First-principles data

Q: What does r²SCAN+rVV10 give for the reaction Si-CH3 + H2O → Si-OH + CH4 of one molecule with one Si-CH3 bond in hydrogenated amorphous silicon carbon nitride (SiCN:H) with 39 at.% H (model composition Si36N22C28H54) (at the top of the barrier for cleaving one typical 1.86 Å bond between the attacked Si center with 2 N and 2 C ligands and a leaving C connected to 3 H and 1 Si at 110, 110 and 113 degrees to that bond) (remark: the glass is a bond-switching model)?
A: The q_Bader(attacked Si) is 2.98 e, the QTAIM charge of the leaving C atom is -0.57 e, the Bader charge on the O atom of the molecule is -1.38 e and the net atomic charge of the transferred H from Bader analysis is 0.59 e.